Computed values

When Cr2NiPd9 (space group P4/mmm, #123) is calculated with r2SCAN meta-GGA, the mean net atomic charge of Cr from Bader analysis is 1.03 e, the mean net atomic charge of Ni from Bader analysis is 0.37 e and the mean net atomic charge of Pd from Bader analysis is -0.27 e.
When SrYPt4Si4 (space group P4mm, #99) is calculated with r2SCAN meta-GGA, the mean net atomic charge of Sr from Bader analysis is 1.39 e, the mean net atomic charge of Y from Bader analysis is 1.82 e, the mean net atomic charge of Pt from Bader analysis is -1.68 e and the mean net atomic charge of Si from Bader analysis is 0.87 e.
When C5H6ClN3 (space group P21/c, #14) is calculated with r2SCAN+rVV10, the mean net atomic charge of C from Bader analysis is 0.67 e, the mean net atomic charge of H from Bader analysis is 0.14 e, the mean net atomic charge of N from Bader analysis is -1.31 e and the mean net atomic charge of Cl from Bader analysis is -0.25 e.
When C11H19Cl2NO3RuS2 (space group P-1, #2) is calculated with r2SCAN+rVV10, the mean net atomic charge of N from Bader analysis is -1.26 e, the mean net atomic charge of H from Bader analysis is 0.10 e, the mean net atomic charge of Ru from Bader analysis is 0.98 e, the mean net atomic charge of C from Bader analysis is 0.08 e, the mean net atomic charge of O from Bader analysis is -1.28 e and the mean net atomic charge of S from Bader analysis is 1.30 e.
When ZnV4(PO4)6 (space group P-1, #2) is calculated with r2SCAN+U, the mean net atomic charge of Zn from Bader analysis is 1.48 e, the mean net atomic charge of V from Bader analysis is 2.30 e, the mean net atomic charge of P from Bader analysis is 3.89 e and the mean net atomic charge of O from Bader analysis is -1.42 e.
When YCuAuGa2 (space group P4/nmm, #129) is calculated with r2SCAN meta-GGA, the mean net atomic charge of Y from Bader analysis is 1.75 e, the mean net atomic charge of Cu from Bader analysis is -0.72 e, the mean net atomic charge of Au from Bader analysis is -0.90 e and the mean net atomic charge of Ga from Bader analysis is -0.06 e.
We ran r2SCAN meta-GGA on Cu2HfS3 (space group C2/m, #12) and found that its mean net atomic charge of Cu from Bader analysis is 0.46 e, its mean net atomic charge of Hf from Bader analysis is 2.14 e and its mean net atomic charge of S from Bader analysis is -1.02 e.
When LuGaO3 (space group P63cm, #185) is calculated with r2SCAN meta-GGA, the mean net atomic charge of Lu from Bader analysis is 2.21 e, the mean net atomic charge of Ga from Bader analysis is 1.95 e and the mean net atomic charge of O from Bader analysis is -1.39 e.
When BaGa2Al (space group Pnma) is calculated with r2SCAN meta-GGA, the mean net atomic charge of Ba from Bader analysis is 1.20 e, the mean net atomic charge of Ga from Bader analysis is -0.92 e and the mean net atomic charge of Al from Bader analysis is 0.64 e.
We ran r2SCAN meta-GGA on YSc4S5 (space group Immm) and found that its mean net atomic charge of Y from Bader analysis is 1.73 e, its mean net atomic charge of Sc from Bader analysis is 1.62 e and its mean net atomic charge of S from Bader analysis is -1.64 e.
We ran r2SCAN meta-GGA on Hf4MnPd15 (space group P4/mmm, #123) and found that its mean net atomic charge of Hf from Bader analysis is 1.84 e, its mean net atomic charge of Mn from Bader analysis is 0.93 e and its mean net atomic charge of Pd from Bader analysis is -0.55 e.
We ran r2SCAN+rVV10 on C13H11Cl2N (space group P-1, #2) and found that its mean net atomic charge of C from Bader analysis is 0.10 e, its mean net atomic charge of H from Bader analysis is 0.04 e, its mean net atomic charge of N from Bader analysis is -1.29 e and its mean net atomic charge of Cl from Bader analysis is -0.24 e.
We ran r2SCAN meta-GGA on AgIrTeO6 (space group P-31c, #163) and found that its mean net atomic charge of Ag from Bader analysis is 0.93 e, its mean net atomic charge of Ir from Bader analysis is 2.00 e, its mean net atomic charge of Te from Bader analysis is 3.24 e and its mean net atomic charge of O from Bader analysis is -1.03 e.
When ScRu2Si2 (space group Pbcm, #57) is calculated with r2SCAN meta-GGA, the mean net atomic charge of Sc from Bader analysis is 1.61 e, the mean net atomic charge of Ru from Bader analysis is -1.00 e and the mean net atomic charge of Si from Bader analysis is 0.19 e.
We ran r2SCAN meta-GGA on Cu6Zn8Ge (space group R-3, #148) and found that its mean net atomic charge of Cu from Bader analysis is -0.26 e, its mean net atomic charge of Zn from Bader analysis is 0.21 e and its mean net atomic charge of Ge from Bader analysis is -0.07 e.
We ran r2SCAN meta-GGA on Ca2FePdN (space group P4/mmm, #123) and found that its mean net atomic charge of Ca from Bader analysis is 1.38 e, its mean net atomic charge of Fe from Bader analysis is 0.34 e, its mean net atomic charge of Pd from Bader analysis is -1.41 e and its mean net atomic charge of N from Bader analysis is -1.69 e.